Calculated properties

r²SCAN predicts that the (112) surface plane of tetragonal MoGaAl in No. 141 has a surface energy γ of 2.18 J/m². r²SCAN predicts that the (010) surface of orthorhombic SrSnO3 in Pnma has a surface energy γ of 1.42 J/m². r²SCAN gives the (010) surface plane of orthorhombic Zn15PdTe15 in No. 25 a surface energy γ of 0.29 J/m². r²SCAN gives the (001) surface of Mn3FeCo4Sb2 in I4/mmm a surface energy γ of 0.50 J/m². r2SCAN+rVV10 predicts that the (0001) surface plane of rhombohedral Li4CaAs2 in No. 166 has a surface energy γ of 0.57 J/m². r²SCAN predicts that the (211) surface of RaNbO3 in Pm-3m has a surface energy γ of 1.32 J/m². r²SCAN predicts that the (201) surface plane of tetragonal ZrNi4Si2 in No. 136 (no spin) has a surface energy γ of 2.27 J/m². r²SCAN gives the (001) surface of Cr3Ru2InGe in P4/nmm a surface energy γ of 1.19 J/m². r²SCAN predicts that the (110) surface plane of triclinic Zn8FeGa3O9N3 in No. 1 has a surface energy γ of 1.24 J/m². r²SCAN predicts that the (001) surface plane of orthorhombic CsBa3Ge4 in No. 59 has a surface energy γ of 0.08 J/m². r²SCAN gives the (112) surface plane of orthorhombic Y5Ge4 in No. 64 a surface energy γ of 1.23 J/m². r2SCAN+rVV10 gives the (100) surface of K2Hf3Pd9As3P4 in Pm a surface energy γ of 0.99 J/m². r²SCAN gives the (021) surface plane of orthorhombic Pd6Au3H in No. 59 a surface energy γ of 1.29 J/m². r²SCAN gives the (10-14) surface plane of rhombohedral KYTe2 in No. 166 a surface energy γ of 0.31 J/m². r2SCAN+U+rVV10 predicts that the (100) surface of Tl2Ti5O11 in C2/m has a surface energy γ of 0.21 J/m². r²SCAN gives the (221) surface of B2 NiAl in Pm-3m (no spin) a surface energy γ of 2.11 J/m².